CCSD(T)//ωB97X-D3(BJ) run on the gas-phase dissociative electron attachment e⁻ + RuCpH(CO) → RuCp(CO) + H⁻ (remark: not checked against measurements; some of this molecule's thresholds have a large triples correction) finished: thermochemical onset at 0 K = 2.34 eV
a mean-field microkinetic model on rev-vdW-DF2 (worse than guessing on published processes) run on thermal ALD of NiSi on Ni/Si-terminated NiSi(010) (axes b < a < c) from Ni(iPr-amd)2, then SiH3N(CH3)2, doses: 10 Pa for 2 s then 100 Pa for 10 s, with 5 s purges, iPr-amd: N,N'-diisopropylacetamidinate (remark: this model missed its lab check; growth from the precursor alone may be false; the precursor already loosens a ligand as it lands; the model has no sink for the precursor's carbon, so any that stays limits growth; no growth of NiSi, with solid SiC favoured; that may be false, as this functional puts deposition too far uphill; not yet steady) finished: net areal density of Ni atoms added per cycle at 300 °C = 0.039 atoms/nm², net areal density of Si atoms added per cycle at 300 °C = 0.077 atoms/nm²
DFT (r2SCAN) run on amorphous In-Ga oxide (In:Ga = 1:5), 11 non-hydroxyl O atoms (those within 4 Å of the defect) at interstitial H (charge -1; as a hydroxyl; nearest metals Ga at 2.4 Å, Ga at 2.5 Å, In at 2.6 Å, Ga at 3.0 Å and Ga at 3.1 Å) (remark: not checked against measurements; a learned potential made the glass; metals trap two of the electrons, and in HSE06 such forms are almost never as stable as charge +1; without the cell's charged background, about 0.2 eV higher per unit of positive charge) finished: site-averaged initial-state O 1s CLBE shift relative to the same sites without the defect = -0.14 eV
DFT (r2SCAN) run on an extra Rh atom in hydrogenated amorphous silicon carbonitride (SiCN:H) with 21% H, charge 0, mean over cells' lowest sites (remark: not checked against measurements; the glass is a bond-switching model; the guest binds to a flaw of the glass in some cells; the glass settled further in some cells) finished: incorporation energy with respect to bulk Rh = 0.40 eV, E_sol (ref. free Rh atom) = -5.01 eV
transition-state theory on RPBE//r2SCAN+rVV10 run on hydroxylated anatase TiO2(001), with 4.7 terminal OH per nm², reaction (O)2Ti(NMe2)2* + H2O → (O)2Ti(NMe2)(OH)* + HNMe2 (co-reactant's ligand exchange; following O-H* + Ti(NMe2)4 → O-Ti(NMe2)3* + HNMe2 and then O-H* + O-Ti(NMe2)3* → (O)2Ti(NMe2)2* + HNMe2; the grafted Ti is bonded to two O of the surface), 1.28 nm² cell (remark: r2SCAN+rVV10 missed its lab check on barriers; the starting fragment isn't quite the equation's) finished: log10 of the gas-surface reaction rate in s⁻¹ per free site at a reactant gas pressure of 1 Torr and 100 °C = -7.0, log10 of the gas-surface reaction rate in s⁻¹ per free site at a reactant gas pressure of 1 Torr and 200 °C = -5.4, log10 of the gas-surface reaction rate in s⁻¹ per free site at a reactant gas pressure of 1 Torr and 300 °C = -4.4, log10 of the gas-surface reaction rate in s⁻¹ per free site at a reactant gas pressure of 1 Torr and 400 °C = -3.6
r2SCAN ΔSCF on r2SCAN+rVV10 geometries run on uncovered, distorted (100) face of TaN in its cubic phase, S atom (bonded to 2 H, and to Ta of the surface) of intact adsorbed H2S, coverage 0.65 × 10¹⁴ cm⁻² (remark: not checked against measurements; the thin slab distorts; the surface is metastable, as it has a lower form; the slab is probably too thin, so it may be 0.4 eV off; at best metastable, as a reacted form is lower) finished: XPS chemical shift of S 2p3/2 vs. S bonded to 2 H in H₂S(g) (adsorbate-free surface work function added) = -2.43 eV, S 2p3/2 binding-energy shift excluding final-state relaxation, with the pre-adsorption surface work function added (reference: S bonded to 2 H in gas-phase H₂S) = 1.45 eV, final-state (FS) term of the S 2p3/2 CLS (ref. S bound to 2 H in H₂S gas, adsorbate-free surface WF added) = -3.88 eV
HSE06 on r2SCAN+rVV10 geometries run on PtSSe/PtSe₂ heterobilayer (top/bottom) in AbC/BaC stacking, upper layer Se-Pt-S bottom to top, site order bottom to top, uppercase = anion, coherently strained layers (remark: not checked against measurements) finished: highest valence-band energy minus the top-side vacuum energy, at 0.24 of the way from the Γ point to the K point = -6.506 eV, VBM weight on layer 1 from the bottom = 53 %, VBM weight on layer 2 from the bottom = 47 %, conduction band edge at a fraction 0.50 of the Γ→M path, referenced to the vacuum level above the slab = -5.057 eV, CBM weight on layer 1 from the bottom = 61 %, CBM weight on layer 2 from the bottom = 39 %
HSE06 ΔSCF on r2SCAN+rVV10 geometries run on bare Cu2O(111), surface Cu atom (bonded to O, and to O of the adsorbate; 0.6 Å below the adsorbate-free surface's top heavy atom) beside intact adsorbed EtOH, coverage 0.81 per nm² (remark: its lab check passed, but had no case like this; another termination may be more stable; the surface is metastable, as it has a lower form; includes a rearrangement of the slab; its calibration, in a metal, may not carry over; less sure for a transition metal in a compound) finished: Cu 2p3/2 core-level binding energy (CLBE, from the surface's pre-adsorption vacuum level, aligned to one measured peak) = 937.78 eV
ωB97M-V/SMD//B3LYP-D4 run on the aqueous cleavage of the Ti-N bond of Ti(OH)3-NH2 (a cluster model of the oxidised surface of a nitride of Ti) by HF, 3 further explicit waters, etchant at 1 mol/L, a path on which the metal first binds the new group (remark: this method missed its lab check; includes the metal's uptake of water; the metal may hold too few waters) finished: relative electronic energy of the pre-reactive complex (separated reactants set to zero) = -91.6 kJ/mol, electronic energy ΔE of the first TS (formation of the titanium-fluorine bond) with the isolated reactants as zero = -69.0 kJ/mol, electronic energy of TS2 (Ti-N bond cleavage) relative to the separated reactants = -79.5 kJ/mol
rev-vdW-DF2//r2SCAN+rVV10 run on bare bixbyite Y2O3(111), ligand transfer O* + Hacnac → O-H* + acnac* (acnac = 4-iminopent-2-en-2-olate), which hands acnac to a top Y atom (originally bonded to 5 O), 1.94 nm² cell (remark: not checked against measurements; the ligand ends on another atom) finished: ΔE from the separated reactants to the product = -2.17 eV
DFT (r2SCAN) run on zinc telluride [No. 216], interstitial H atom next to Al on the Zn site, charge 0, C3v symmetry, local vibrational mode: the 3rd highest of 3, 2-fold degenerate finished: KE(defect Al)/KE(mode) = 0.88, largest single-atom fractional contribution to the mode kinetic energy among the 3 Te neighbors 2.65 Å away from the Al of the defect = 0.04, mode KE fraction on one Te at 2.65 Å from defect Al (2nd highest of 3 values) = 0.04, fraction of the mode's kinetic energy on a Te atom 2.65 Å from the defect's Al atom (3rd largest fraction among 3 such atoms) = 0.04
harmonic transition-state theory on r2SCAN+rVV10//rev-vdW-DF2 run on the reaction HCOOH* → COOH* + H* on Ir(211) precovered with 9.1 CO per nm², 1.09 nm² cell (remark: the same calculation in rev-vdW-DF2 missed its lab check on clean surfaces' barriers) finished: base-10 logarithm of the forward reaction rate constant in s⁻¹ at 200 °C = 5.9, base-10 logarithm of the forward reaction rate constant in s⁻¹ at 300 °C = 7.1, base-10 logarithm of the forward reaction rate constant in s⁻¹ at 400 °C = 8.0, log10(k_rev/s⁻¹) at 300 °C, per site at unit coverages = 1.5
optB86b-vdW on r2SCAN geometries run on Ta2C [P-3m1], Au on C's site, rich limits set by the pure elements or spontaneous vacancies, ignoring other compounds (remark: not checked against measurements) finished: Au impurity formation energy in the Ta-rich limit, referenced to bulk Au = 5.96 eV, Au impurity formation energy in the C-rich limit, referenced to bulk Au = 7.95 eV
PBE0-D3(BJ)/SMD//B3LYP-D4 with 12 explicit outer waters run on [Pt(C₂HO₄)(H₂O)₃]⁺ = [Pt(C₂O₄)(H₂O)₂] + H₂O + H⁺ (aqueous), ligand, in any protonation state: oxalate (remark: the same calculation in ωB97M-V/SMD missed its lab check; the method's mean absolute error on like measurements is 2.2 log units) finished: pKa value at 25 °C = -5.2
LAK on r2SCAN geometries run on 4H-SiC (P63mc) with In on 0.781% of the Si sites (3.8×10²⁰ cm⁻³), periodic array of neutral dopants, site beside 4 C (hexagonal), at the undoped r2SCAN lattice, site symmetry 3m, no spin-orbit coupling (remark: not checked against measurements; another form is close in energy, and other methods may prefer it; its carriers are neither clearly free nor bound) finished: total magnetization per dopant atom = 0.65 μ_B, local spin moment m_In = 0.05 μ_B, magnetic moment on the atoms neighboring In = 0.17 μ_B
HISS run on ZrSiO4 [I41/amd], P on Si's site, net spin 0 μB at charge +1 and 1 μB at charge 0 (remark: one charge is never the lowest (negative U); such values missed their lab check) finished: Franck–Condon energy E_FC in final charge state +1, from the ground-state geometry of initial charge state 0 = 0.96 eV, electron–phonon coupling strength (Huang–Rhys factor) in charge state +1, from the geometry of charge state 0 = 15, energy of the effective phonon mode at charge +1, 1D configuration coordinate for the +1/0 transition = 56 meV, Franck–Condon energy E_FC in final charge state 0, from the ground-state geometry of initial charge state +1 = 0.90 eV, electron–phonon coupling strength (Huang–Rhys factor) in charge state 0, from the geometry of charge state +1 = 14, energy of the effective phonon mode at charge 0, 1D configuration coordinate for the +1/0 transition = 54 meV